Calculated properties

Calculations on a H interstitial in Mg1 N4 Ta2 [#63] with a hydrogen-like model (on r2SCAN's band mass) (remark: a hydrogen-like estimate) yield a donor ionisation energy E<sub>C</sub> − E<sub>D</sub> calculated with DD-RSH-CAM of 0.00 eV and a distance of the deepest charge transition level from the closer band edge, calculated with DD-RSH-CAM of 0.00 eV. Calculations on B2 Cr1 Ga1 O6 [#148] with r²SCAN yield a bulk modulus B of 215 GPa. With r2SCAN+rVV10, we obtain for Ba1 Cu1 La1 S3 [#62] a net spin moment of 0.00 μB/atom. With an optimally tuned hybrid (PBE-based, with a spin-orbit correction), we obtain for Zn4TeSe3 [R3m] a calculated smallest vertical gap minus fundamental gap at the optimally tuned hybrid level of 0.00 eV. Calculations on HfSe2 [R-3m] with r2SCAN+rVV10 yield a volume of 27.7 Å³ per atom. Calculations on Gd1 In1 Ir1 [#189] with r²SCAN yield a charge-current spin polarization P<sub>j</sub> (majority spin positive) of 0.00 %, a minimum plasma frequency over all directions of 2.05 eV, a ħω_p (largest principal component) of 3.17 eV, a product of bulk resistivity and electron mean free path of 25.4 10⁻¹⁶ Ω m², a ρ × λ (best axis) of 16.3 10⁻¹⁶ Ω m² and a ρλ figure of merit along the least favorable axis of 35.2 10⁻¹⁶ Ω m². Calculations on LiBeBO3 [P-1] with GW (G0W0 from r2SCAN) yield a calculated bandgap energy of 9.90 eV. With r²SCAN, we obtain for the (11-20) surface of Ba6SrZr(BO3)6 [R-3] a χ (semilocal DFT) of -0.80 eV and an ionisation potential from a semi-local functional of 3.89 eV.